DFT results

Within r2SCAN+rVV10, Cs2KTl3Cl6 (space group C2/m) is found to have a formation energy of -1.73 eV per atom.

ZrVCu (space group Amm2) was studied in DFT-r2SCAN, where its formation energy equals -0.06 eV per atom.

La2IrCuSn4 (space group Amm2) was studied in DFT-r2SCAN, where its formation energy equals -0.69 eV per atom.

Co4ZnGa3 (space group R-3m) was studied in DFT-r2SCAN, where its formation energy equals -0.13 eV per atom.

MnPSe3 (space group C2/m) was studied in r2SCAN+rVV10, where its formation energy equals -0.50 eV per atom.

TbPt4In (space group F-43m) was studied in DFT-r2SCAN, where its formation energy equals -0.89 eV per atom.

PmZnSbO (space group P4/nmm) was studied in DFT-r2SCAN, where its formation energy equals -1.86 eV per atom.

Within DFT-r2SCAN, Ce4US5 (space group I4/m) is found to have a formation energy of -2.22 eV per atom.

Within DFT-r2SCAN, MgP4 (space group P2_1/c) is found to have a formation energy of -0.40 eV per atom.

Within r2SCAN+rVV10, C10H8BrS8 (space group C2/c) is found to have a formation energy of 0.09 eV per atom.

HoNi2Ge2 (space group I4/mmm) was studied in DFT-r2SCAN, where its formation energy equals -0.72 eV per atom.

Sr4Sb6O19 (space group I23) was studied in DFT-r2SCAN, where its formation energy equals -2.15 eV per atom.